Calculated properties

chlorine solute at the Σ5 (310)[001] coincidence-site-lattice symmetric tilt boundary in bcc tungsten, W substitutional site, 1.5 Å off the boundary plane, 1 solute/0.79 nm²; r2SCAN (remark: this method missed its lab check); dopant or impurity segregation energy, bulk W substitutional site as zero (negative if trapped) -1.64 eV